Simulation summary

Compound, Space group, Method, Computed band gap [eV]
Nb₄Zr₂CaSrO₁₆, #5, WC, 3.14